Computed values

Q: What does GGA-PBEsol give for Zr16TlPbC8Te6 (space group Amm2)?
A: The net magnetization is 0.0 μB/atom.

Q: What does r²SCAN give for rhombohedral Hf₅Ge₂N₄ (space group R-3m)?
A: The net magnetization is 0.0 μB/atom.

Q: What does r²SCAN give for trigonal strontium zinc fluoride (SrZn₂F₆) (space group P-31m)?
A: The net magnetization is 0.0 μB/atom.

Task: estimate the r2SCAN+rVV10 result for monoclinic Bi₃Mn₂SbS₈ (space group Cm).
Answer: net magnetization 0.0 μB/atom

Task: estimate the r²SCAN result for RbCuSi2 (space group Fd-3m).
Answer: net magnetization 0.0 μB/atom

Task: estimate the r²SCAN result for tetragonal titanium tantalum nitride (Ti₄TaN₄) (space group I4/m).
Answer: net magnetization 0.0 μB/atom

Q: What does r²SCAN give for Y2Re3Ir (space group R-3m)?
A: The net magnetization is 0.0 μB/atom.

Task: estimate the GGA-PBEsol result for orthorhombic hafnium vanadium silicide (HfVSi) (space group Pnma).
Answer: net magnetization 0.0 μB/atom